DFT results

r²SCAN+rVV10 gives Rb2NaTl3Br6 (space group C2/m) a mean net atomic charge of Rb from Bader analysis of 0.83 e, a mean net atomic charge of Na from Bader analysis of 0.88 e, a mean net atomic charge of Tl from Bader analysis of 0.67 e and a mean net atomic charge of Br from Bader analysis of -0.76 e. r2SCAN meta-GGA gives tetragonal La3Pd2Si2N3 (space group I4/mmm) a mean net atomic charge of La from Bader analysis of 1.75 e, a mean net atomic charge of Pd from Bader analysis of -0.79 e, a mean net atomic charge of Si from Bader analysis of 1.19 e and a mean net atomic charge of N from Bader analysis of -2.01 e. r²SCAN+U gives trigonal MgNiCoF6 (space group P-31c) a mean net atomic charge of Mg from Bader analysis of 1.79 e, a mean net atomic charge of Ni from Bader analysis of 1.53 e, a mean net atomic charge of Co from Bader analysis of 1.54 e and a mean net atomic charge of F from Bader analysis of -0.81 e. r²SCAN+rVV10 predicts that monoclinic MnTiTe4 (space group P2/m) has a mean net atomic charge of Mn from Bader analysis of 0.86 e, a mean net atomic charge of Ti from Bader analysis of 1.49 e and a mean net atomic charge of Te from Bader analysis of -0.59 e. r²SCAN+rVV10 gives rhombohedral K2ICl (space group R-3m) a mean net atomic charge of K from Bader analysis of 0.84 e, a mean net atomic charge of I from Bader analysis of -0.81 e and a mean net atomic charge of Cl from Bader analysis of -0.86 e. r²SCAN+rVV10 predicts that PdSO3 (space group C2/m) has a mean net atomic charge of Pd from Bader analysis of 0.96 e, a mean net atomic charge of S from Bader analysis of 2.62 e and a mean net atomic charge of O from Bader analysis of -1.19 e. r2SCAN meta-GGA predicts that monoclinic Hf2Ni3Al9 (space group C2/c) has a mean net atomic charge of Hf from Bader analysis of 1.02 e, a mean net atomic charge of Ni from Bader analysis of -3.25 e and a mean net atomic charge of Al from Bader analysis of 0.86 e. r2SCAN meta-GGA predicts that YAgMo2O8 (space group I-4m2) has a mean net atomic charge of Ag from Bader analysis of 0.80 e, a mean net atomic charge of Y from Bader analysis of 2.34 e, a mean net atomic charge of Mo from Bader analysis of 2.70 e and a mean net atomic charge of O from Bader analysis of -1.07 e.